- WO₂Cl₂ (Cc), 2D form, 3 layers: r²SCAN+rVV10 electron effective mass 0.51 m_e
- SrZnO₂ (P3₁21): MS1 electron effective mass 0.38 m_e
- Ca₃GeN₃ (R3̄): r²SCAN electron effective mass 0.88 m_e
- CsLiSeO₄ (F4̄3m): r²SCAN electron effective mass 0.63 m_e
- Sr2Ca2SbBiO (I4mm): DFT-LDA electron effective mass 0.17 m_e
- Ca₄H₂F₂Br₃Cl (Fmm2): r²SCAN+D3(BJ) electron effective mass 0.66 m_e
- InSiS₃ (C2/m), 2D form, 2 layers: PBEsol+D3(BJ) electron effective mass 0.56 m_e
- CsI₂F (P4/mmm): HISS electron effective mass 0.37 m_e
- SrCa₃Cu₂Sb₂ (P4̄m2): r²SCAN (remark: doubtful: the gap is so narrow that the bands may be inverted) electron effective mass 0.16 m_e
- Sn₃PtS₈ (P3̄m1): HSE06+D3 electron effective mass 1.04 m_e
- CaYAsS (R3m): r²SCAN+rVV10 (remark: doubtful) electron effective mass 0.29 m_e
- RbTeS2 (P1): optB88-vdW electron effective mass 0.81 m_e
- Bi₂SSeI₂ (Pm): rVV10 electron effective mass 0.23 m_e
- Ca2CuAgTe2F2 (P-4m2): r²SCAN electron effective mass 0.26 m_e
- InGa₂AlO₆ (R3̄): r²SCAN electron effective mass 0.29 m_e
- LaYO₃ (C2/m): MS-PBEl (remark: doubtful) electron effective mass 1.34 m_e